Simulation summary

HSE06 hybrid DFT gives a C dangling bond (backed by three C) near the interface of SiO2 on diamond(111) (0.7 Å into the diamond from interface 1, total charge +1, reaction: C-H + H on an anion → bare C + H2) (remark: one path at one site in one model; not checked against measurements) an energy of the initial state relative to the neutral dangling bond alone, H2 in the gas and a hole at the valence edge of diamond of -2.98 eV, an energy of the transition state relative to the neutral dangling bond alone, H2 in the gas and a hole at the valence edge of diamond of 0.34 eV and an energy of the final state relative to the neutral dangling bond alone, H2 in the gas and a hole at the valence edge of diamond of 0.01 eV.